Computed values

1. monoclinic ordered In$_{0.25}$Ga$_{0.625}$Al$_{0.125}$N [Pm], neutral Ga self-interstitial, 32-site supercell, all Δμ = 0 relative to the elemental phases: r²SCAN+D4 (remark: doubtful: it includes the strain energy of another functional's geometry) E$_{form}$ 6.0 eV
2. V5Si3 [P63/mcm], neutral V vacancy (15-fold site), 32-atom cell, V-rich: DFT (PBE) E$_{form}$ 2.4 eV
3. beta-BeO, neutral O vacancy, supercell size: 32 atoms, chemical potential limit: Be-rich: PET-OMat-S (machine-learned potential) E$_{form}$ 1.8 eV
4. trigonal ordered Sn$_{0.5}$Si$_{0.125}$Ge$_{0.375}$ [P3m1], neutral Li interstitial defect, 32-site supercell, all Δμ = 0 relative to the elemental phases: PET-MAD-S 1.6 (machine-learned potential) E$_{form}$ -0.5 eV